{"compound": "hydroxylated (-111) surface of monoclinic HfO2 with 2.3 terminal and 2.3 bridging OH groups per nm²", "system": "surface Hf atom (bonded to 6 O, and to Cl of the adsorbate; 1.6 Å below the adsorbate-free surface's top heavy atom; one of 3 alike) beside reacted SiCl4 (split into Cl3Si (on Hf and O) and Cl (on Hf)), adsorbed at an areal density of 0.76/nm²", "method": "PBEsol ΔSCF on r2SCAN+rVV10 geometries", "remark": "its lab check passed, but had no case like this; its calibration, in a metal, may not carry over; other products may be lower; less sure for a transition metal in a compound", "binding energy Eb of the hafnium 4f7/2 level with respect to the vacuum level of the surface without adsorbates (calibrated to one measured line) [eV]": 21.27}
{"compound": "CH3-terminated amorphous SiO2 (4.1 Si-CH3 nm⁻²)", "system": "Hf atom (in HfI3; bonded to 3 I, and to O of the surface) of reacted HfI4 (split into HfI3 (on O) and I (on Si)), adsorbed at an areal density of 0.69/nm²", "method": "PBEsol ΔSCF on r2SCAN+rVV10 geometries", "remark": "its lab check passed, but had no case like this; one small patch, and a learned potential made the glass; its calibration, in a metal, may not carry over; other products may be lower; less sure for a transition metal in a compound", "binding energy Eb of the hafnium 4f7/2 level with respect to the vacuum level of the surface without adsorbates (calibrated to one measured line) [eV]": 21.75}
{"compound": "Si(100)-(2×1), with one H on each dimer atom", "system": "Hf atom (in C9H17HfN2; bonded to 2 N and 5 C, and to Si of the surface) of the adsorbed product of the step Si-H* + HfCp(NMe2)3 → Si-Hf(C5H5)(NMe2)2* + HNMe2, coverage 0.85 per nm²", "method": "HSE06 ΔSCF on r2SCAN+rVV10 geometries", "remark": "its lab check passed, but had no case like this; its calibration, in a metal, may not carry over; the product may have lower forms; less sure for a transition metal in a compound", "binding energy Eb of the hafnium 4f7/2 level with respect to the vacuum level of the surface without adsorbates (calibrated to one measured line) [eV]": 20.25}